Simulation summary

| compound | symmetry | case | theory | remark | result |
|---|---|---|---|---|---|
| O vacancy with added S near the amorphous HfO₂/amorphous In₂O₃ interface | - | z = 1.0 Å into amorphous HfO₂, with z = 0 at interface 1 | HISS | one site in one model; shallow levels aren't counted | thermodynamically stable charge state with E_F at the valence band maximum of amorphous In₂O₃ 4 e; charge state of lowest formation energy at the conduction band minimum of amorphous In₂O₃ 0.00 e |
| amorphous ternary oxide containing indium and zinc in a mole ratio of 1 to 5 | - | O atom (bonded to 4 Zn; 3.61 Å from the defect) at interstitial H (charge +1; as a hydroxyl; nearest metals Zn at 2.4 Å, Zn at 2.4 Å, Zn at 2.4 Å, Zn at 2.5 Å and Zn at 2.5 Å) | r2SCAN meta-GGA | not checked against measurements; a learned potential made the glass; without the cell's charged background, about 0.2 eV higher per unit of positive charge; with the core hole its sign may differ | ΔE_B(O 1s, initial state) with respect to the pristine-film O average 0.22 eV; initial-state O 1s core-level binding energy shift relative to the same atom in the defect-free structure 0.05 eV |
| zinc-blende GeSi | F-43m | C on Ge's site, ordered model, neutral, 1e20 defects/cm³ | r²SCAN + T-matrix and Boltzmann transport | this method missed its lab check; the real, disordered material conducts heat much less well | mode-averaged phonon-defect scattering rate at ν = 0.5 THz 0.0079 ns⁻¹; mode-averaged phonon-defect scattering rate at ν = 1 THz 0.13 ns⁻¹; mode-averaged phonon-defect scattering rate at ν = 1.5 THz 0.70 ns⁻¹; mode-averaged phonon-defect scattering rate at ν = 2 THz 2.8 ns⁻¹; mode-averaged phonon-defect scattering rate at ν = 3 THz 31 ns⁻¹; mode-averaged phonon-defect scattering rate at ν = 4 THz 97 ns⁻¹ |
| amorphous SiO2 with 1.4 free OH per nm² | - | one impact of a neutral 25 eV Ar atom, incident along the normal, aimed at a point 0.1 Å from the highest Si atom, on a line that passes 1.28 Å from O at the top and 1.96 Å from H 0.1 Å above the top, slab at 0 K | r²SCAN molecular dynamics | not checked against measurements; one trajectory, not a mean; a learned potential made the glass | kinetic energy of the scattered Ar 3.37 eV; scattered Ar energy normalized to its incident energy 13.5 %; exit angle of the scattered Ar from the surface normal 36 °; angle between the incoming and outgoing velocity vectors of the reflected argon 144 ° |
| O vacancy in the vicinity of the a-In₃GaZn₂O₈/a-HfO₂ interface | - | interface 2, depth 5.5 Å into a-In₃GaZn₂O₈, CN(Ga) = 1, CN(In) = 1, CN(Zn) = 1 | HSE06 hybrid DFT | one site in one model; this method missed its lab check | isotropic 115In hyperfine splitting constant of the atom bearing the most spin density, in the +1 charge state 2553.8 MHz |
| decomposition of surface-bound WHCl₄ to surface-bound WCl₄ and hydrogen adatom on W(110) | - | - | harmonic transition-state theory on optB88-vdW//rev-vdW-DF2 | the same calculation in rev-vdW-DF2 missed its lab check on barriers | log10 k_fwd (s⁻¹) at 200 °C 8.9; log10 k_fwd (s⁻¹) at 300 °C 9.7; log10 k_fwd (s⁻¹) at 400 °C 10.3; log10 of the reverse reaction rate per site in s⁻¹ at unit coverages and 300 °C 7.4 |
| reaction Mo(C6H6)2* → Mo(cyclo[CCHCHCHCHCH])(C6H6)* + H* on Mo(110) precovered with 11.4 O per nm² | - | lateral cell area: 1.75 nm² | harmonic transition-state theory on rev-vdW-DF2 | this method missed its lab check on clean surfaces' barriers; the layer rearranges into a higher form than its reference, and a lower one may exist; the layer has a lower arrangement that the search missed; the barrier may be too high, as the path starts above the reactants' lowest state | log10 of the reverse reaction rate per site in s⁻¹ at unit coverages and 300 °C -8.8 |
| interstitial H₂ molecule in a-InGaO with In:Ga = 3:1 | - | - | HISS | a learned potential made the glass; not checked against measurements | standard deviation across sites next to voids of the minimum single-hop activation energy for H₂ → M–H + OH (q = 0) 0.19 eV; standard deviation across sites adjoining voids of the lowest barrier height ΔE‡ for one-step relocation of H₂ (net charge 0) 0.65 eV |
| LaPtAl | Pnma | r2SCAN structure, axes b < a < c | r²SCAN + Boltzmann transport with a constant relaxation time | this method missed its lab check on Hall coefficients for a constant mean free path; the mean Hall coefficient's sign depends on the scattering that is assumed | 295 K ordinary Hall coeff. (low field, B along a, − for electrons, + for holes) 11.7 ×10⁻¹⁰ m³/C; ordinary R_H at 295 K (H ∥ b, low-field limit, negative if electron-like) -10.6 ×10⁻¹⁰ m³/C; normal Hall coefficient at 295 K in a weak magnetic field parallel to c (negative for n-type conduction) 5.89 ×10⁻¹⁰ m³/C; direction-averaged ordinary low-field Hall coefficient R_H at 295 K (negative for electrons) 2.33 ×10⁻¹⁰ m³/C |
| the gas-phase dissociative electron attachment e⁻ + SnFI → SnI⁻ + F | - | - | PBE0-D3(BJ)//ωB97X-D3(BJ) | not checked against measurements | 0 K thermochemical threshold energy 3.30 eV |
| Ti(CH₂)(CH₃) adspecies on the Si termination of C54 TiSi₂(111) | - | - | RPBE//rev-vdW-DF2 | the same calculation in rev-vdW-DF2 missed its lab check | formation energy relative to Ti(s), CH₄(g) and H₂(g) 1.54 eV |
| interstitial H in non-crystalline In-Zn oxide of metal ratio In:Zn = 1:1 | - | 162-atom supercell, sample 2 | HSE06 (relaxed in HSE06) | a learned potential made the glass; not checked against measurements; the RPA puts such levels lower in energy; the trap may ionise in a larger cell | E_c − E(+1/-1), lowest-energy site for each charge state -0.65 eV |
| the gas-phase ion-pair formation e⁻ + AlCl(OSiH3) → Al(OSiH3)⁺ + Cl⁻ + e⁻ | - | - | CCSD(T)//ωB97X-D3(BJ) | not checked against measurements | 0 K thermochemical threshold energy 8.31 eV |
| combined attack of HF and H₃O⁺ on a SiF₃-OSi(OSiH₃)₃ cluster representing SiO₂ with Si–O bond rupture in aqueous medium | - | 1 M pre-complexed etchant, +3 explicit H2O, associative route | r²SCAN-D4/SMD//B3LYP-D4 | this method missed its lab check | Gibbs energy of activation at 25 °C taken as the largest increase from the reactants or any preceding minimum 49.9 kJ/mol; base-10 logarithm of the per-bond Eyring rate in s⁻¹ at 25 °C and a pre-associated etchant concentration of 1 mol L⁻¹ 4.1 |
| the gas-phase dissociative ionization e⁻ + ZnH(OMe) → Zn(OMe)⁺ + H + 2 e⁻ | - | - | B2GP-PLYP-D3(BJ)//ωB97X-D3(BJ) | not checked against measurements | 0 K thermochemical threshold energy 11.71 eV |
| bare TiN(100) | - | reaction Ru(dmbd)(CO)3 → Ru(dmbd)(CO)2* + CO* (Ru(dmbd)(CO)3 = tricarbonyl(2,3-dimethylbutadiene)ruthenium) at a full inhibitor layer of butylphosphonic acid (bound by BuPO3H2 → PC4H10O3* + ½ H2; 5.6 per nm²), 1.78 nm² cell, gas at 10 Pa | transition-state theory on rev-vdW-DF2//r²SCAN+rVV10 | not checked against measurements; a surface atom is drawn up, over an unknown barrier; from a constrained structure, not a true saddle; its electronic state is in doubt; with estimated vibrations | log k (base 10, k in s⁻¹) for the surface reaction from the adsorbed state at 250 °C -95.8 |
| breaking of the Si-Si bond by OH⁻ in aqueous solution (silicon below its native oxide modeled as the cluster Si(OSiH₃)(SiH₃)₂-SiH₃) | - | with 3 extra explicit water molecules and 1 M etchant, via an associative route | ωB97M-V/SMD//B3LYP-D4 | this method missed its lab check | ΔE_elec of the reactant complex vs. separated reactants -25.7 kJ/mol; E_elec rel. to isolated reactants (TS1, Si-O formation/H transfer) -33.6 kJ/mol; electronic energy ΔE of the first intermediate (an adduct) with the separated reactants as zero -65.6 kJ/mol; electronic energy change from the separated reactants to the second transition state, in which the Si–Si bond is cleaved -38.4 kJ/mol; electronic energy of the second intermediate (bond cleaved, new group on the central atom) relative to the separated reactants -58.0 kJ/mol; relative electronic energy of TS3 (H transfer, separated reactants set to zero) -51.6 kJ/mol |
| gaseous GaBr3(CO)⁺ | - | doublet, cation of: tribromo(carbonyl)gallium | ωB97X-D3(BJ) | - | shortest center-to-ligand Ga-Br distance 2.206 angstrom; longest centre–ligand distance r_max(Ga–Br) 2.336 angstrom; Ga-C internuclear distance 2.211 angstrom; smallest angle subtended at gallium by two bonded bromine atoms 77 °; largest Br–Ga–Br bond angle 133 °; smallest Br–Ga–C valence angle 101 ° |
| wurtzite AlN with Mg on 25% of the cation sites and Zr on 25% of the cation sites, with the dopants filling whole columns along c | - | stress-free, Al24Mg12Zr12N48 cell, single domain | r²SCAN+rVV10 | this method missed its lab check | piezoelectric coefficient d33 22.9 pm/V; piezoelectric coefficient d31 -8.2 pm/V; piezoelectric coefficient d15 -2.3 pm/V; thin-film piezoelectric coefficient d33,f along c, substrate-clamped 13.60 pm/V |
| CH₃NCH surface species on a Mo₅Si₃(110) slab with silicon termination | - | - | rev-vdW-DF2 | this method missed its lab check | formation energy taking CH₄(g), NH₃(g) and H₂(g) as reference states 1.48 eV |
| NbN (niobium mononitride) | P6̄m2 | solute Co atoms, chemical-potential range limited by precipitation of the pure elements or by vacancies forming spontaneously, without other compounds as competing phases | optB86b-vdW on r²SCAN geometries | the same calculation in r2SCAN missed its lab check | equilibrium activation energy Q for diffusion via Nb vacancies in the Nb-rich limit, measured from its lowest-energy site 5.77 eV; equilibrium E_a for Nb-vacancy-assisted diffusion from the ground-state site, N-rich 3.09 eV |
| the gas-phase oxidative addition Ru(PhEt) + HI → RuH(PhEt)I | - | PhEt: ethylbenzene | ωB97X-D3(BJ) | - | q(Ru) (Hirshfeld, product) 0.28 e |
| a-InGaZnO₄ obtained at a quenching rate of 3 K ps⁻¹ | - | Ga atom (bonded to 5 O; 3.55 Å from the defect) at interstitial H (charge -1; as H on metal; nearest metals In at 1.8 Å, Zn at 1.9 Å, Zn at 2.1 Å, Zn at 2.3 Å and In at 3.2 Å) | HSE06 on r²SCAN geometries | such values missed their lab check; a learned potential made the glass; usually not the lowest form at this charge; includes a lasting rearrangement of the glass | quadrupole interaction constant C_Q of the ⁷¹Ga nucleus 13.0 MHz |
| gas-phase protolysis Ir(C2H4)2Cp + HCOOH → Ir(C2H4)2(HCOO) + CpH | - | - | ωB97M-V//ωB97X-D3(BJ) | - | transmission coefficient κ (Eckart tunneling, highest TS, 100 °C) 4.3; transmission coefficient κ (Eckart tunneling, highest TS, 200 °C) 2.5; transmission coefficient κ (Eckart tunneling, highest TS, 300 °C) 1.9; transmission coefficient κ (Eckart tunneling, highest TS, 400 °C) 1.6 |